Task: estimate the DFT (r2SCAN) result for Ir1 Ti2 in I4/mmm.
Answer: shear modulus 107 GPa and Young's modulus 271 GPa

Task: estimate the r²SCAN+rVV10 result for Cs4 In5 P8 Ta1 in I222.
Answer: shear modulus 16 GPa and Young's modulus 41 GPa

Q: What does r²SCAN+rVV10 give for Ga1 S1 Y2 in Cmcm?
A: The shear modulus is 56 GPa and the Young's modulus is 137 GPa.

Task: estimate the r²SCAN+rVV10 result for In1 La1 S3 Se1 Sr1 in Pnma.
Answer: shear modulus 29 GPa and Young's modulus 75 GPa

Task: estimate the DFT (r2SCAN) result for Ca1 O7 Ti3 in Pnma.
Answer: shear modulus 40 GPa and Young's modulus 94 GPa

Q: What does DFT (r2SCAN) give for Fe1 Mn3 N6 Ta2 in P2$_{1}$?
A: The shear modulus is 44 GPa and the Young's modulus is 118 GPa.

Task: estimate the DFT (r2SCAN) result for pyrite-type GeN2 in Pa-3.
Answer: shear modulus 250 GPa and Young's modulus 574 GPa

Task: estimate the r²SCAN+U result for Cs1 Fe1 Ge2 O6 in I4$_{1}$/a.
Answer: shear modulus 17 GPa and Young's modulus 45 GPa

Q: What does r²SCAN+U give for La23GdCu7AuO48 in Cm?
A: The shear modulus is 53 GPa and the Young's modulus is 139 GPa.

Task: estimate the DFT (r2SCAN) result for Na6 O8 Ti1 in P2$_{1}$/m.
Answer: shear modulus 17 GPa and Young's modulus 44 GPa

Q: What does DFT (r2SCAN) give for Al7 La6 Pd16 in Fm-3m?
A: The shear modulus is 31 GPa and the Young's modulus is 85 GPa.

Task: estimate the DFT (r2SCAN) result for Sc1 Si1 Ti1 in P-62m.
Answer: shear modulus 60 GPa and Young's modulus 152 GPa

Task: estimate the DFT (r2SCAN) result for Au3 C2 Ti3 in P6$_{3}$/mmc.
Answer: shear modulus 69 GPa and Young's modulus 183 GPa

Task: estimate the DFT (r2SCAN) result for Mn3Pt4Al in I4/mmm.
Answer: shear modulus 87 GPa and Young's modulus 226 GPa

Q: What does DFT (r2SCAN) give for Ni1 Si1 Zn1 in F-43m?
A: The shear modulus is 40 GPa and the Young's modulus is 111 GPa.

Q: What does DFT (r2SCAN) give for As2 S1 Se1 Si4 Zr4 in P4mm?
A: The shear modulus is 80 GPa and the Young's modulus is 198 GPa.